At the PET-OMat-S (machine-learned potential) level, SnSi5 (R32) shows an elastic constant C44 of 42.09 GPa, a Poisson's ratio (Hill average) of 0.235, a Vickers hardness (empirical estimate) of 7.152 GPa, a longitudinal speed of sound in a polycrystal of 6.548 km/s, a transverse speed of sound in a polycrystal of 3.852 km/s and an elastic Debye temperature of 450.5 K.
According to PET-OMat-S (machine-learned potential), Be2Hg3Se2Te3 (R3m) has an elastic constant C44 of 17.27 GPa, a Poisson's ratio (Hill average) of 0.343, a longitudinal speed of sound in a polycrystal of 3.003 km/s, a transverse speed of sound in a polycrystal of 1.470 km/s and an elastic Debye temperature of 160.8 K.
At the PET-OMat-S (machine-learned potential) level, IrCo2CuAl4 (R-3m) shows an elastic constant C44 of 48.50 GPa, a Poisson's ratio (Hill average) of 0.344, a longitudinal speed of sound in a polycrystal of 5.523 km/s, a transverse speed of sound in a polycrystal of 2.692 km/s and an elastic Debye temperature of 386.7 K.
According to PET-OMat-S (machine-learned potential), Re3Si2Te6 (P-31c) has an elastic constant C44 of 50.90 GPa, a Poisson's ratio (Hill average) of 0.330, a longitudinal speed of sound in a polycrystal of 3.711 km/s, a transverse speed of sound in a polycrystal of 1.870 km/s and an elastic Debye temperature of 217.4 K.